Formula	Case	Functional	Remark	Gain in potential energy (at 1 fs) [eV]	Gain in potential energy (at 6 fs) [eV]	Gain in potential energy (at 11 fs) [eV]	Gain in potential energy (at 16.5 fs) [eV]	Gain in potential energy (at 20.5 fs) [eV]	Gain in potential energy (at 26.1 fs) [eV]
bare m-HfO₂(1̄11) surface	one impact of a neutral 35 eV Ar atom, incident along the normal, aimed at a point 0.1 Å from the highest atom, which is O, on a line that passes 0.10 Å from O at the top and 1.82 Å from Hf 0.9 Å below the top, slab at 0 K, depths below the host's highest atom, negative above it	r2SCAN molecular dynamics	one trajectory, not a mean	-0.01	0.15	1.86	9.91	14.86	17.79